Compound	Symmetry	Case	Theory	Energy relative to the unstrained cell [meV/atom]	Mean in-plane stress, positive in tension [GPa]
Cu3TeS3Cl	R3m	+1.6% biaxial strain in the (0001) plane	SevenNet-0 (machine-learned potential)	0.933	0.522
Sn2Ge2STe3	Cm	-1% biaxial strain in the (010) plane	DFT (PBE)	1.333	-0.704